{"compound": "RbPtO6Cl", "space_group": "No. 149", "system": "uniaxial [0001] strain of +1%", "method": "r²SCAN+rVV10", "E_strained − E_unstrained [meV/atom]": 0.307, "axial stress under uniaxial loading (tensile positive) [GPa]": 0.689}
{"compound": "Ca2CdIBr5", "space_group": "No. 8", "system": "uniaxial [010] strain of +1.2%", "method": "vdW-DF-C09", "E_strained − E_unstrained [meV/atom]": 0.485, "axial stress under uniaxial loading (tensile positive) [GPa]": 0.427}
{"compound": "ThCdNAs", "space_group": "No. 166", "system": "uniaxial [11-20] strain of -0.75%", "method": "GGA-PBEsol", "E_strained − E_unstrained [meV/atom]": 0.455, "axial stress under uniaxial loading (tensile positive) [GPa]": -0.958}
{"compound": "GeSi3", "space_group": "R3m", "system": "-0.8% biaxial strain in the (0001) plane", "method": "DFT-LDA", "E_strained − E_unstrained [meV/atom]": 1.710, "mean in-plane stress (negative in compression) [GPa]": -1.697}
{"compound": "BeHgZnS3", "space_group": "No. 44", "system": "+1.5% equibiaxial strain in (100)", "method": "r2SCAN meta-GGA", "E_strained − E_unstrained [meV/atom]": 3.966, "mean in-plane stress (negative in compression) [GPa]": 2.146}
{"compound": "Li3YSc2S3Te3", "space_group": "No. 157", "system": "+1.6% equibiaxial strain in (10-10)", "method": "r2SCAN meta-GGA", "E_strained − E_unstrained [meV/atom]": 3.346, "mean in-plane stress (negative in compression) [GPa]": 1.329}
{"compound": "zinc blende gallium nitride", "system": "uniaxial [111] strain of +1.5%", "method": "GFN1-xTB (tight binding)", "E_strained − E_unstrained [meV/atom]": 1.514, "axial stress under uniaxial loading (tensile positive) [GPa]": 2.478}
{"compound": "Pb3SnS4", "space_group": "No. 166", "system": "+2.4% equibiaxial strain in (0001)", "method": "BEEF-vdW", "E_strained − E_unstrained [meV/atom]": 7.243, "mean in-plane stress (negative in compression) [GPa]": 1.772}
{"compound": "FeSi-type RuSi", "space_group": "P213", "system": "+1% uniaxial strain along [110]", "method": "PET-MAD-S 1.6 (machine-learned potential)", "E_strained − E_unstrained [meV/atom]": 0.635, "axial stress under uniaxial loading (tensile positive) [GPa]": 1.758}
{"compound": "iodine", "space_group": "No. 13", "system": "+2% equibiaxial strain in (001)", "method": "rVV10", "E_strained − E_unstrained [meV/atom]": 1.079, "mean in-plane stress (negative in compression) [GPa]": 0.200}
{"compound": "Ga2MoWO8F2", "space_group": "No. 115", "system": "uniaxial [100] strain of +0.8%", "method": "PET-OMat-S+D3(BJ) (machine-learned potential)", "E_strained − E_unstrained [meV/atom]": 0.416, "axial stress under uniaxial loading (tensile positive) [GPa]": 1.278}
{"compound": "SnPb4SeTe4", "space_group": "No. 12", "system": "+2% uniaxial deformation along [001], cell otherwise fixed", "method": "GGA-PBEsol", "E_strained − E_unstrained [meV/atom]": 2.622, "axial stress under uniaxial loading (tensile positive) [GPa]": 1.304}
{"compound": "Au2ZnSiS4", "space_group": "Pmn21", "system": "-2.4% biaxial strain in the (001) plane", "method": "GGA-PBEsol", "E_strained − E_unstrained [meV/atom]": 3.917, "mean in-plane stress (negative in compression) [GPa]": -1.337}
{"compound": "YScAl2N4", "space_group": "R3m", "system": "-2.4% biaxial strain in the (10-10) plane", "method": "r2SCAN meta-GGA", "E_strained − E_unstrained [meV/atom]": 18.59, "mean in-plane stress (negative in compression) [GPa]": -11.88}
{"compound": "La2Rh3Ge", "space_group": "R-3m", "system": "-3% biaxial strain in the (0001) plane", "method": "PET-OMat-S (machine-learned potential)", "E_strained − E_unstrained [meV/atom]": 18.30, "mean in-plane stress (negative in compression) [GPa]": -5.455}
{"compound": "InGa5BAs7", "space_group": "No. 160", "system": "uniaxial [0001] strain of -1.5%", "method": "GGA-PBEsol", "E_strained − E_unstrained [meV/atom]": 2.218, "axial stress under uniaxial loading (tensile positive) [GPa]": -2.136}